At the DD-RSH-CAM level, monoclinic ordered Hf0.5Zr0.5S2 in C2/c, no. 15 shows a calculated band gap of 1.89 eV.